DFT results

Within r²SCAN+U, Cu3ScIn2O6 [P6_3/mcm, hexagonal] is found to have a net spin moment of 0.00 μB per atom. ErOI [P4/ncc] was studied in r²SCAN+rVV10 (remark: 4f moments left out), where its net spin moment equals 0.00 μB per atom.